crystal & system & method & remark & ΔEa,app (covered − clean), with gas-phase reference states [eV] \\
\hline
reaction Ru(hfac)2(CO)2* → Ru(CF3C(O)CC(CF3)O)(hfac)(CO)2* + H* on Ru(0001) precovered with 13.2 Al per nm² & 1.59 nm² cell, hfac: hexafluoroacetylacetonate & optB88-vdW//rev-vdW-DF2 & the same calculation in rev-vdW-DF2 missed its lab check on clean surfaces' barriers; the barrier may be too high, as the path starts above the reactants' lowest state; the surface itself rearranges; the layer rearranges into a higher form than its reference, and a lower one may exist; the search may have missed a lower arrangement of the layer; the clean surface was searched harder than the layer & 0.87 \\